Task: estimate the DFT (r2SCAN) result for AcCd2BiO6 (R3) (R3 order with 62% unlike pairs).
Answer: energy per atom referenced to the R3-ordered phase with 71% unlike pairs -7.222 meV per atom

Q: What does DFT (LDA) give for LiBi2NbO6 (R3) (R3 order with 50% unlike pairs) (remark: doubtful: it includes the strain energy of another functional's geometry)?
A: The energy per atom referenced to the R3-ordered phase with 71% unlike pairs is 14.39 meV per atom.